Computed values

Q: What does transition-state theory on RPBE with PBEsol's prefactor give for an isolated Ru adatom on one Ni layer pseudomorphic with Cu(111) (remark: not checked against measurements; the added element's arrangement is assumed; only a scale, as the barrier is under 3 kT)?
A: The jump rate per path along the easiest diffusion direction at 250 °C is 3.1e+11 s⁻¹ and the jump rate per path along the easiest diffusion direction at 400 °C is 5e+11 s⁻¹.

Task: estimate the transition-state theory on HSE06//r2SCAN+rVV10 result for a single Ru adatom on diamond(111), with one H on each top C atom (remark: the same calculation in r2SCAN+rVV10 missed its lab check on barriers; it has partly or wholly broken a bond of the surface; assumes that the spin changes freely along the path; the prefactor is assumed, and may be tenfold off).
Answer: jump rate per path along the easiest diffusion direction at 25 °C 0.013 s⁻¹, jump rate per path along the easiest diffusion direction at 100 °C 14 s⁻¹, jump rate per path along the easiest diffusion direction at 250 °C 46000 s⁻¹ and jump rate per path along the easiest diffusion direction at 400 °C 4.4e+06 s⁻¹

Task: estimate the transition-state theory on rev-vdW-DF2 with r2SCAN+rVV10's prefactor result for a single Cu adatom on monolayer 1T-PtSe2 (remark: the same calculation in r2SCAN+rVV10 missed its lab check on barriers; only a scale, as the barrier is under 3 kT).
Answer: jump rate per path along the easiest diffusion direction at 250 °C 1e+11 s⁻¹ and jump rate per path along the easiest diffusion direction at 400 °C 1.9e+11 s⁻¹

Task: estimate the transition-state theory on r2SCAN+rVV10 result for a single Ag adatom on monolayer MoS2 (remark: this method missed its lab check on barriers; only a scale, as the barrier is under 3 kT).
Answer: jump rate per path along the easiest diffusion direction at 25 °C 5.6e+10 s⁻¹, jump rate per path along the easiest diffusion direction at 100 °C 9.8e+10 s⁻¹, jump rate per path along the easiest diffusion direction at 250 °C 1.8e+11 s⁻¹ and jump rate per path along the easiest diffusion direction at 400 °C 2.6e+11 s⁻¹

Task: estimate the transition-state theory on r2SCAN+rVV10 result for a single Cu adatom on Si(111), with one H on each top Si atom (remark: this method missed its lab check on barriers; the adatom is metastable, as it's lower once it enters or rearranges the surface; only a scale, as the barrier is under 3 kT).
Answer: jump rate per path along the easiest diffusion direction at 100 °C 1.9e+11 s⁻¹, jump rate per path along the easiest diffusion direction at 250 °C 4.1e+11 s⁻¹ and jump rate per path along the easiest diffusion direction at 400 °C 6.4e+11 s⁻¹

Task: estimate the transition-state theory on RPBE with PBEsol's prefactor result for a single W adatom on Sn-substituted Ru(0001) (Sn in 1/4 of the top layer) (remark: not checked against measurements; the added element's arrangement is assumed).
Answer: jump rate per path along the easiest diffusion direction at 25 °C 7.3e-19 s⁻¹, jump rate per path along the easiest diffusion direction at 100 °C 1e-12 s⁻¹, jump rate per path along the easiest diffusion direction at 250 °C 1e-05 s⁻¹ and jump rate per path along the easiest diffusion direction at 400 °C 0.080 s⁻¹

Q: What does transition-state theory on RPBE give for a single Ru atom adsorbed on Co(0001) (remark: the same calculation in r2SCAN+rVV10 missed its lab check on barriers; only a scale, as the barrier is under 3 kT)?
A: The jump rate per path along the easiest diffusion direction at 250 °C is 1.5e+11 s⁻¹ and the jump rate per path along the easiest diffusion direction at 400 °C is 2.6e+11 s⁻¹.

Task: estimate the transition-state theory on r2SCAN+rVV10 result for an isolated H adatom on single-layer WSe₂ (remark: this method missed its lab check on barriers).
Answer: jump rate per path along the easiest diffusion direction at 25 °C 4.9e-10 s⁻¹, jump rate per path along the easiest diffusion direction at 100 °C 1.7e-05 s⁻¹, jump rate per path along the easiest diffusion direction at 250 °C 2.6 s⁻¹ and jump rate per path along the easiest diffusion direction at 400 °C 2000 s⁻¹

Task: estimate the transition-state theory on r2SCAN+rVV10 result for a single W adatom on Ir(100) (remark: this method missed its lab check on barriers).
Answer: jump rate per path along the easiest diffusion direction at 25 °C 9.3e-18 s⁻¹, jump rate per path along the easiest diffusion direction at 100 °C 7.5e-12 s⁻¹, jump rate per path along the easiest diffusion direction at 250 °C 4.1e-05 s⁻¹ and jump rate per path along the easiest diffusion direction at 400 °C 0.22 s⁻¹

Task: estimate the transition-state theory on r2SCAN+rVV10 result for a single Ru adatom on Ta(110) with Al in a quarter of its top layer (remark: not checked against measurements; the added element's arrangement is assumed).
Answer: jump rate per path along the easiest diffusion direction at 25 °C 7e-08 s⁻¹, jump rate per path along the easiest diffusion direction at 100 °C 0.00063 s⁻¹, jump rate per path along the easiest diffusion direction at 250 °C 21 s⁻¹ and jump rate per path along the easiest diffusion direction at 400 °C 6500 s⁻¹

Q: What does transition-state theory on rev-vdW-DF2 with r2SCAN+rVV10's prefactor give for an isolated Rh adatom on the bare GaN(101̄0) surface (remark: the same calculation in r2SCAN+rVV10 missed its lab check on barriers)?
A: The jump rate per path along the easiest diffusion direction at 25 °C is 1.2e+08 s⁻¹, the jump rate per path along the easiest diffusion direction at 100 °C is 8.4e+08 s⁻¹, the jump rate per path along the easiest diffusion direction at 250 °C is 7.6e+09 s⁻¹ and the jump rate per path along the easiest diffusion direction at 400 °C is 2.6e+10 s⁻¹.

Task: estimate the transition-state theory on PBEsol with r2SCAN+rVV10's prefactor result for a single Mo adatom on Ag-substituted W(110) (Ag in 1/4 of the top layer) (remark: not checked against measurements; the added element's arrangement is assumed).
Answer: jump rate per path along the easiest diffusion direction at 25 °C 5e-22 s⁻¹, jump rate per path along the easiest diffusion direction at 100 °C 3.6e-15 s⁻¹, jump rate per path along the easiest diffusion direction at 250 °C 2.4e-07 s⁻¹ and jump rate per path along the easiest diffusion direction at 400 °C 0.0052 s⁻¹

Task: estimate the transition-state theory on r2SCAN+rVV10 result for the Ru adatom on pseudomorphic 2 ML Ta/Mo(110) (remark: not checked against measurements; the added element's arrangement is assumed).
Answer: jump rate per path along the easiest diffusion direction at 25 °C 69 s⁻¹, jump rate per path along the easiest diffusion direction at 100 °C 8500 s⁻¹, jump rate per path along the easiest diffusion direction at 250 °C 2.1e+06 s⁻¹ and jump rate per path along the easiest diffusion direction at 400 °C 4.3e+07 s⁻¹

Q: What does transition-state theory on RPBE with PBEsol's prefactor give for an isolated Ru adatom on one Ag layer pseudomorphic with Pt(111) (remark: not checked against measurements; the added element's arrangement is assumed; only a scale, as the barrier is under 3 kT)?
A: The jump rate per path along the easiest diffusion direction at 25 °C is 6.1e+11 s⁻¹, the jump rate per path along the easiest diffusion direction at 100 °C is 7.7e+11 s⁻¹, the jump rate per path along the easiest diffusion direction at 250 °C is 9.9e+11 s⁻¹ and the jump rate per path along the easiest diffusion direction at 400 °C is 1.1e+12 s⁻¹.

Task: estimate the transition-state theory on PBEsol with r2SCAN+rVV10's prefactor result for a single Ru adatom on monolayer h-BN (remark: the same calculation in r2SCAN+rVV10 missed its lab check on barriers).
Answer: jump rate per path along the easiest diffusion direction at 25 °C 13000 s⁻¹, jump rate per path along the easiest diffusion direction at 100 °C 630000 s⁻¹, jump rate per path along the easiest diffusion direction at 250 °C 5.3e+07 s⁻¹ and jump rate per path along the easiest diffusion direction at 400 °C 6.1e+08 s⁻¹

Task: estimate the transition-state theory on PBEsol result for an isolated Mo adatom on Rh(111) under 1.5% biaxial compressive strain (remark: not checked against measurements).
Answer: jump rate per path along the easiest diffusion direction at 25 °C 340000 s⁻¹, jump rate per path along the easiest diffusion direction at 100 °C 8.8e+06 s⁻¹, jump rate per path along the easiest diffusion direction at 250 °C 3.5e+08 s⁻¹ and jump rate per path along the easiest diffusion direction at 400 °C 2.7e+09 s⁻¹

Q: What does transition-state theory on RPBE give for a single Zr atom adsorbed on Ni(111) (remark: the same calculation in r2SCAN+rVV10 missed its lab check on barriers; only a scale, as the barrier is under 3 kT)?
A: The jump rate per path along the easiest diffusion direction at 250 °C is 1.8e+11 s⁻¹ and the jump rate per path along the easiest diffusion direction at 400 °C is 3.1e+11 s⁻¹.

Q: What does transition-state theory on rev-vdW-DF2 with r2SCAN+rVV10's prefactor give for an isolated Cl adatom on the bare TiN(100) surface (remark: the same calculation in r2SCAN+rVV10 missed its lab check on barriers; the program warned about an electronic state)?
A: The jump rate per path along the easiest diffusion direction at 25 °C is 1.3e+07 s⁻¹, the jump rate per path along the easiest diffusion direction at 100 °C is 1.5e+08 s⁻¹, the jump rate per path along the easiest diffusion direction at 250 °C is 2.3e+09 s⁻¹ and the jump rate per path along the easiest diffusion direction at 400 °C is 1.1e+10 s⁻¹.

Q: What does transition-state theory on PBEsol give for a single Co atom adsorbed on Pd(100) (remark: the same calculation in r2SCAN+rVV10 missed its lab check on barriers)?
A: The jump rate per path along the easiest diffusion direction at 25 °C is 1.4e-06 s⁻¹, the jump rate per path along the easiest diffusion direction at 100 °C is 0.0072 s⁻¹, the jump rate per path along the easiest diffusion direction at 250 °C is 120 s⁻¹ and the jump rate per path along the easiest diffusion direction at 400 °C is 27000 s⁻¹.

Task: estimate the transition-state theory on r2SCAN+rVV10 with PBEsol's prefactor result for an isolated Ru adatom on Ti(0001) under 1.5% biaxial compressive strain (remark: not checked against measurements).
Answer: jump rate per path along the easiest diffusion direction at 25 °C 4e+08 s⁻¹, jump rate per path along the easiest diffusion direction at 100 °C 2.3e+09 s⁻¹, jump rate per path along the easiest diffusion direction at 250 °C 1.7e+10 s⁻¹ and jump rate per path along the easiest diffusion direction at 400 °C 5e+10 s⁻¹

Task: estimate the transition-state theory on RPBE with rev-vdW-DF2's prefactor result for a lone chlorine adatom on otherwise adsorbate-free β-Mo₂N(001) (remark: the same calculation in r2SCAN+rVV10 missed its lab check on barriers; only a scale, as the barrier is under 3 kT).
Answer: jump rate per path along the easiest diffusion direction at 100 °C 1.6e+11 s⁻¹, jump rate per path along the easiest diffusion direction at 250 °C 3.2e+11 s⁻¹ and jump rate per path along the easiest diffusion direction at 400 °C 4.7e+11 s⁻¹

Q: What does transition-state theory on RPBE with rev-vdW-DF2's prefactor give for an individual nickel atom on otherwise adsorbate-free W₂N(001) with a tetragonal β-Mo₂N-type lattice (remark: the same calculation in r2SCAN+rVV10 missed its lab check on barriers; the adatom is metastable, as it's lower once it enters or rearranges the surface; the surface is metastable, as it has a lower form)?
A: The jump rate per path along the easiest diffusion direction at 25 °C is 4.9e-06 s⁻¹, the jump rate per path along the easiest diffusion direction at 100 °C is 0.017 s⁻¹, the jump rate per path along the easiest diffusion direction at 250 °C is 170 s⁻¹ and the jump rate per path along the easiest diffusion direction at 400 °C is 29000 s⁻¹.

Q: What does transition-state theory on r2SCAN+rVV10 give for a single Cu adatom on Ge(100)-(2×1), with one H on each dimer atom (remark: this method missed its lab check on barriers; the adatom is metastable, as it's lower once it enters or rearranges the surface; the prefactor is assumed, and may be tenfold off)?
A: The jump rate per path along the easiest diffusion direction at 25 °C is 9.5e+09 s⁻¹ and the jump rate per path along the easiest diffusion direction at 100 °C is 2.7e+10 s⁻¹.

Q: What does transition-state theory on PBEsol with r2SCAN+rVV10's prefactor give for a single N atom adsorbed on Al(111) (remark: the same calculation in r2SCAN+rVV10 missed its lab check on barriers)?
A: The jump rate per path along the easiest diffusion direction at 25 °C is 9.4 s⁻¹, the jump rate per path along the easiest diffusion direction at 100 °C is 2700 s⁻¹, the jump rate per path along the easiest diffusion direction at 250 °C is 1.7e+06 s⁻¹ and the jump rate per path along the easiest diffusion direction at 400 °C is 6.3e+07 s⁻¹.